First-principles data

Formula; Space group; Functional; Result
C18H12ClN5; #2; r²SCAN+rVV10; computed least direct gap 3.33 eV
α-strontium orthophosphate; -; HSE06; "computed least direct gap 7.61 eV; computed band gap with spin-orbit coupling 7.43 eV"
C11H11IN2O2; #2; HSE06; "computed least direct gap 2.74 eV; computed band gap with spin-orbit coupling 2.67 eV; computed least direct gap with spin-orbit coupling 2.72 eV"
Zr2OsPdSb2; #122; HSE06; "computed least direct gap 1.52 eV; computed band gap with spin-orbit coupling 1.19 eV; computed least direct gap with spin-orbit coupling 1.44 eV"
Na3Li2AtO6; #12; HSE06; "computed least direct gap 3.07 eV; computed band gap with spin-orbit coupling 2.92 eV; computed least direct gap with spin-orbit coupling 3.11 eV"
AgAl(SeO4)2; C2/m; HSE06; "computed least direct gap 4.01 eV; computed band gap with spin-orbit coupling 3.76 eV"
RbSnMoF6; #74; HSE06; computed least direct gap 3.16 eV
Ag3InTiS4; #215; HSE06; "computed least direct gap 2.81 eV; computed band gap with spin-orbit coupling 2.37 eV"
RbTlTiO3; Cmcm; r²SCAN; "computed least direct gap 3.60 eV; computed band gap with spin-orbit coupling 3.22 eV"
Ba2AgNpS5; #36; HSE06; computed least direct gap 1.10 eV
K2HgO2; #139; HSE06; "computed least direct gap 3.71 eV; computed band gap with spin-orbit coupling 3.35 eV; computed least direct gap with spin-orbit coupling 3.68 eV"
Cs2MgH4; #139; HSE06; "computed least direct gap 4.24 eV; computed band gap with spin-orbit coupling 3.99 eV"
BaMg2F6; #123; HSE06; "computed least direct gap 9.52 eV; computed band gap with spin-orbit coupling 9.37 eV"
SrMn(CO3)2; #148; HSE06; computed least direct gap 5.45 eV
NaZn4AsP2; #166; HSE06; "computed least direct gap 1.53 eV; computed band gap with spin-orbit coupling 1.02 eV"
YHBr2; #160; HSE06; "computed least direct gap 4.64 eV; computed band gap with spin-orbit coupling 4.56 eV"